Calculated properties

r2SCAN+rVV10 run on Rb2Np2SnSe6 (rubidium neptunium tin selenide) in C2/m, No. 12 finished: energy above hull = 31 meV/atom, cohesive energy = 4.24 eV/atom, density = 5.56 g/cm³, formation energy with spin-orbit coupling = -1.401 eV/atom
r2SCAN run on NbGeSb in P4/nmm, No. 129 finished: resistivity times mean free path along worst axis = 58.7 ×10⁻¹⁶ Ω m²